formula & case & functional & remark & result \\
\hline
substitutional Sb at a Si dangling-bond site back-bonded to three N atoms near the SiO$_2$/Si$_3$N$_4$ interface & in the amorphous Si$_3$N$_4$, 2.0 Å away from interface 1 & HSE06 hybrid DFT & one site in one model; this method missed its lab check & isotropic Si-29 hyperfine coupling constant of the atom with the largest spin density, charge state -1 -780.4 MHz \\
O vacancy near the interface of amorphous SiO$_2$ on one-layer MoS$_2$ & 2.7 Å from interface 1 in a-SiO$_2$, coordinated by 2 Si & HSE06+D3(BJ) & one site in one model; this method missed its lab check & isotropic Si-29 hyperfine coupling constant of the atom with the largest spin density, charge state +1 -1283.8 MHz \\